Formula & Symmetry & System & Theory & Remark & Result & expt. \\
\hline
MgAuSb & F-43m & - & TM & - & density of electronic states g(E) within roughly 0.2 eV on either side of the Fermi level 0.173 states/eV per atom; average band velocity magnitude at E_F 6.587 10⁵ m/s & - \\
Fe2YC2 & No. 139 & in the LaFe2C2 lattice & HISS & - & density of electronic states g(E) within roughly 0.2 eV on either side of the Fermi level 0.232 states/eV per atom & - \\
Sn2Te3 & R-3m & on the lattice of Pt2Te3 & HSEsol & doubtful & density of electronic states g(E) within roughly 0.2 eV on either side of the Fermi level 0.295 states/eV per atom & - \\
LuPo & No. 194 & - & DFT-HSE06 & - & density of electronic states g(E) within roughly 0.2 eV on either side of the Fermi level 0.538 states/eV per atom; Hill-averaged shear modulus G_H 26.27 GPa; Young's modulus E in the Hill approximation 67.88 GPa; stiffness matrix element C11 86.98 GPa; stiffness matrix element C12 37.50 GPa; stiffness matrix element C13 38.02 GPa & - \\
SnCd3SeTe3 & No. 160 & - & DFT (LDA) & - & density of electronic states g(E) within roughly 0.2 eV on either side of the Fermi level 0.179 states/eV per atom & - \\
Ti3Au2In & P4/mmm & - & DFT (LDA) & - & density of electronic states g(E) within roughly 0.2 eV on either side of the Fermi level 1.183 states/eV per atom & - \\
SrAu2Ga2 & P4/nmm & at 4 GPa & DFT (LDA) & - & density of electronic states g(E) within roughly 0.2 eV on either side of the Fermi level 0.418 states/eV per atom & - \\
Ir3Ni3Cu & Cm & - & GAM & - & density of electronic states g(E) within roughly 0.2 eV on either side of the Fermi level 1.566 states/eV per atom & - \\
rock-salt ScP & - & - & DFT-HSE06 & - & density of electronic states g(E) within roughly 0.2 eV on either side of the Fermi level 0.077 states/eV per atom & - \\
Al6Cu3Ru & No. 156 & - & LAK & doubtful: the cell isn't fully relaxed & density of electronic states g(E) within roughly 0.2 eV on either side of the Fermi level 0.196 states/eV per atom & - \\
Ni2ZrSb2 & No. 139 & - & DFT-r2SCAN & - & density of electronic states g(E) within roughly 0.2 eV on either side of the Fermi level 0.506 states/eV per atom & - \\
Pd2PtFeMn2 & No. 99 & in the Mn2FePtNi2 lattice & WC & - & density of electronic states g(E) within roughly 0.2 eV on either side of the Fermi level 0.901 states/eV per atom; spin polarization near E_F -14.15 %; largest single-site spin moment (m_max) 3.356 μB & - \\
Al3Ti2Hf2 & No. 191 & - & AM05 & - & density of electronic states g(E) within roughly 0.2 eV on either side of the Fermi level 0.506 states/eV per atom & - \\
RuCa2LiO6 & No. 87 & - & DFT-r2SCAN & - & density of electronic states g(E) within roughly 0.2 eV on either side of the Fermi level 0.317 states/eV per atom; spin polarization near E_F 98.46 %; largest single-site spin moment (m_max) 0.627 μB & - \\
WTiCSi & No. 160 & +2.4% isotropic strain within the (0001) plane & AM05 & - & density of electronic states g(E) within roughly 0.2 eV on either side of the Fermi level 0.631 states/eV per atom; average band velocity magnitude at E_F 3.428 10⁵ m/s & - \\
RuCoIr6 & P4/mmm & at 5 GPa & DFT (LDA) & - & density of electronic states g(E) within roughly 0.2 eV on either side of the Fermi level 1.120 states/eV per atom & - \\
PdZrGe4 & No. 10 & - & DFT-PBEsol & - & density of electronic states g(E) within roughly 0.2 eV on either side of the Fermi level 0.472 states/eV per atom & - \\
HgZnSSe & No. 10 & - & MS0 & - & density of electronic states g(E) within roughly 0.2 eV on either side of the Fermi level 0.249 states/eV per atom & - \\
Fe3Al & Fm-3m & -0.75% uniaxial strain along [110] & PBEsol+SOC & - & density of electronic states g(E) within roughly 0.2 eV on either side of the Fermi level 0.893 states/eV per atom; largest single-site spin moment (m_max) 2.301 μB; highest atom-resolved orbital moment m_L in absolute value 0.059 μB & unstrained Fe3Al (Fm-3m): ordered moment 2.14 μB (for Fe, Fe I site) \\
Pd2S & P63/mmc & - & DFT-r2SCAN & - & density of electronic states g(E) within roughly 0.2 eV on either side of the Fermi level 0.555 states/eV per atom & - \\
Ag6CaGe2 & No. 123 & (001) plane strained biaxially by +2%, remaining dimensions unchanged & HSE12s & - & density of electronic states g(E) within roughly 0.2 eV on either side of the Fermi level 0.242 states/eV per atom; E(ε) − E(0) 7.016 meV/atom; average in-plane normal stress (+ tensile, − compressive) 2.648 GPa & - \\
InAu8 & No. 139 & in the Pd8In lattice & DFT-r2SCAN & doubtful & density of electronic states g(E) within roughly 0.2 eV on either side of the Fermi level 0.278 states/eV per atom & - \\
ScHf3Sb2 & No. 115 & - & DFT-PBEsol & - & density of electronic states g(E) within roughly 0.2 eV on either side of the Fermi level 0.772 states/eV per atom & - \\
FeCl2F6 & No. 148 & at a pressure of 4.5 GPa & SCAN+rVV10 & - & density of electronic states g(E) within roughly 0.2 eV on either side of the Fermi level 0.563 states/eV per atom; spin polarization near E_F 99.98 %; largest single-site spin moment (m_max) 2.321 μB & - \\
In4SSe3Te2 & No. 160 & - & r²SCAN+D3(BJ) & - & density of electronic states g(E) within roughly 0.2 eV on either side of the Fermi level 0.161 states/eV per atom & - \\
SnCo2Mn & No. 225 & - & DFT-HSE06 & - & density of electronic states g(E) within roughly 0.2 eV on either side of the Fermi level 0.562 states/eV per atom; spin polarization near E_F -49.73 %; largest single-site spin moment (m_max) 3.799 μB & ordered moment 4 μB (L2_1, for Mn) \\
NiBa2As2 & No. 139 & - & optB88-vdW & - & density of electronic states g(E) within roughly 0.2 eV on either side of the Fermi level 0.819 states/eV per atom; spin polarization near E_F -23.09 %; largest single-site spin moment (m_max) 0.632 μB & - \\
MoVNb2 & No. 123 & - & DFT-HSE06 & - & density of electronic states g(E) within roughly 0.2 eV on either side of the Fermi level 0.984 states/eV per atom; average band velocity magnitude at E_F 5.360 10⁵ m/s; stiffness matrix element C11 320.0 GPa; stiffness matrix element C12 166.4 GPa; stiffness matrix element C13 157.8 GPa; stiffness matrix element C33 300.5 GPa & - \\
Ru5Cr & No. 189 & - & LAK & - & density of electronic states g(E) within roughly 0.2 eV on either side of the Fermi level 0.818 states/eV per atom & - \\
CoTi & No. 221 & -2.4% [111] uniaxial strain & vdW-DF & - & density of electronic states g(E) within roughly 0.2 eV on either side of the Fermi level 1.141 states/eV per atom; average band velocity magnitude at E_F 3.033 10⁵ m/s; spin polarization near E_F 18.64 %; E(ε) − E(0) 4.427 meV/atom; uniaxial stress (+ tensile, − compressive) -4.208 GPa & - \\
SnPbGePAs & No. 1 & in the CdSnGePAs lattice & DFT-r2SCAN & - & density of electronic states g(E) within roughly 0.2 eV on either side of the Fermi level 0.304 states/eV per atom & - \\
MnCoNbSi2 & I-4m2 & - & DFT (LDA) & not the ground state & density of electronic states g(E) within roughly 0.2 eV on either side of the Fermi level 1.017 states/eV per atom; spin polarization near E_F -49.61 %; largest single-site spin moment (m_max) 1.266 μB & - \\